Computed values

| Compound | Space group | Case | Functional | Remark | Result | lab value |
|---|---|---|---|---|---|---|
| Ag2In | P-62m | - | DFT-HSE06 | doubtful: the k-mesh, or the interpolation on it, may be too coarse | density of states within about 0.4 eV of the Fermi level 0.236 states/eV per atom | - |
| Cu9 Ge1 Zn2 | #123 | point defect Cd_Zn, substituted fraction x = 1/8 | DFT-PBEsol | - | density of states within about 0.4 eV of the Fermi level 0.293 states/eV per atom | - |
| In2 Sc3 Te6 | #12 | (110) face, film 17.8 angstroms in thickness | DFT-HSE06 | doubtful: it includes the strain energy of another functional's geometry | surface energy 0.34 J/m² | - |
| Hf2TaRu | P4/mmm | (110) surface, 6.8 Å film | DFT-HSE06 | - | calculated band gap 0.00 eV | - |
| F6 In1 Li1 Rb2 | #225 | point defect Ba_Rb, substituted fraction x = 1/8 | DFT-r2SCAN | doubtful | net spin moment of the cell 0.407 μB; largest spin moment on one atom 0.020 μB | - |
| Mg2 Mn1 Se3 | #44 | (100) face, film 8.4 angstroms in thickness | HSE12 | not the ground state | calculated band gap 3.53 eV | - |
| Ru6 Ta1 Ti5 | #71 | (001) face, film 19.5 angstroms in thickness | DFT-PBEsol | - | density of states within about 0.2 eV of the Fermi level 0.505 states/eV per atom | - |
| Ni5 Se2 Sn1 | #139 | 2D slab, 2 ML | DFT-r2SCAN | - | calculated band gap 0.00 eV | - |
| GaAlNP | Cm | neutral N vacancy (site 1 of 3), 36-atom cell, from the pure elements | MACE-MPA-0 (machine-learned potential) | - | defect formation energy 3.07 eV | - |
| germanium(IV) sulfide | #137 | - | DD-r2SCANH | - | calculated widest gap near the Fermi level 2.748 eV; calculated gap between filled and empty levels 2.748 eV | GeS2 (phase not stated): band gap 3.4 eV |
| CuAsO4 | I-4 | Zn substituting for Cu, 1 in 4 | HLE16 | - | net spin moment of the cell 1.001 μB; largest spin moment on one atom 0.137 μB | - |
| Hf3TiS5Se3 | Cm | - | HSE06+D3(BJ) | - | calculated band gap 1.14 eV | - |
| O1 Sr1 Te1 Zn1 | #186 | (112̄0) face, film 8.3 angstroms in thickness | DFT-HSE06 | - | mean distance to the nearest neighbour 2.156 Å; distance between the film's outermost nuclei 7.173 Å; shortest distance between two atoms 1.836 Å | - |
| Sc2 Te1 | #12 | - | DFT-PBEsol | - | bulk modulus 48 GPa | - |
| ordered AgCd₀.₅Zn₁.₅GaS₄ | #1 | - | DD-RSH-CAM | - | calculated widest gap near the Fermi level 3.249 eV; calculated gap between filled and empty levels 3.249 eV | - |
| Bi2 Co1 La4 | #65 | - | DFT-PBEsol | - | density of states within about 0.4 eV of the Fermi level 0.713 states/eV per atom; shear modulus (Hill average) 22.73 GPa; Young's modulus (Hill average) 59.31 GPa; Poisson's ratio (Hill average) 0.304; longitudinal speed of sound in a polycrystal 3.114 km/s; transverse speed of sound in a polycrystal 1.651 km/s | - |
| YbOs2 | P63/mmc | Ca substituting for Yb, 1 in 12 | TM | - | density of states within about 0.4 eV of the Fermi level 0.952 states/eV per atom | - |
| Cu1 Fe4 Rh5 | #123 | (101) face, film 5.8 angstroms in thickness | HISS | - | calculated band gap 0.00 eV | - |
| Ga4 Rh5 Ta1 | #123 | - | DFT-r2SCAN | - | density of states within about 0.2 eV of the Fermi level 0.326 states/eV per atom | - |
| Cd2SnSiP4 | I-4 | (100) surface, 11.5 Å film | DFT-r2SCAN | - | electron affinity 4.06 eV | - |
| Pt6 Sn1 Ti1 | #123 | point defect In_Sn, substituted fraction x = 1/4 | r2SCAN+SOC | - | density of states within about 0.4 eV of the Fermi level 0.387 states/eV per atom | - |
| Mo1 Ta3 W3 | #160 | point defect Re_Mo, substituted fraction x = 1/4 | r2SCAN+rVV10 | - | substitution energy -0.53 eV | - |
| L12 CrNi3 | Pm-3m | - | DFT-PBEsol | - | lattice constant a 3.496 Å | - |
| Al3 Ga2 Mg3 Pd1 | #189 | (101̄0) face, film 17.8 angstroms in thickness | DFT-HSE06 | doubtful: it includes the strain energy of another functional's geometry | surface energy 1.00 J/m² | - |
| Pd6Au3In2Sb | Immm | (001) surface, 19.3 Å film | DFT-PBEsol | - | work function 4.88 eV | - |
| Mo1 Ta1 W4 | #11 | point defect Zr_Ta, substituted fraction x = 1/4 | r2SCAN-L | doubtful: it includes the strain energy of another functional's geometry | substitution energy 0.60 eV | - |
| Sn1 V1 W1 | #139 | point defect Ta_V, substituted fraction x = 1/10 | DFT-PBEsol | - | density of states within about 0.4 eV of the Fermi level 0.838 states/eV per atom | - |
| B1 Ga3 N3 P1 | #156 | point defect V_Ga⁰ (site 1 of 3), 32-site supercell | r2SCAN+SOC | doubtful: the moment doesn't fit the electron count, so bands are partly filled on this k-mesh | net spin moment of the cell 1.999 μB; largest spin moment on one atom 0.471 μB; largest orbital moment on one atom, in size 0.000 μB | - |
| Co5 Ta1 | #65 | (100) face, film 3.6 angstroms in thickness | DFT-HSE06 | doubtful | spin polarisation near the Fermi level 33.63 % | - |
| TiPdSi | Pnma | (001) surface, 7.4 Å film | DFT-PBEsol | - | work function 4.11 eV | - |
| C1 S1 Y2 | #194 | (112̄0) face, film 9.2 angstroms in thickness | EV93 | - | ionization potential 2.92 eV | - |
| Co1 Sc1 | #221 | point defect Ti_Sc, substituted fraction x = 1/16 | AM05 | doubtful: the moment doesn't fit the electron count, so bands are partly filled on this k-mesh | net spin moment of the cell 1.96 μB; largest spin moment on one atom 0.215 μB | - |